Computed values

According to vdW-DF-C09, TaTiCu3Ga in Amm2, #38 (remark: doubtful: it includes the strain energy of another functional's geometry) has a mixing energy relative to Ti2Cu3Ga and Ta2Cu3Ga in the Cmmm structure of 13.28 meV per atom.